Computed values

Task: estimate the CCSD(T)//ωB97X-D3(BJ) result for the fragmentation of an isolated Ta(SH)<sub>5</sub> molecule into Ta(SH)<sub>4</sub>⁻ and SH upon electron attachment (remark: not checked against measurements; a ground state's spin is unsure).
Answer: thermochemical threshold energy at 0 K 1.09 eV

Q: What does B2GP-PLYP-D3(BJ)//ωB97X-D3(BJ) give for the gas-phase dissociative electron attachment e⁻ + P(NEtMe)2(OH) → P(NEtMe)2 + OH⁻ (remark: not checked against measurements)?
A: The thermochemical threshold energy at 0 K is 2.35 eV.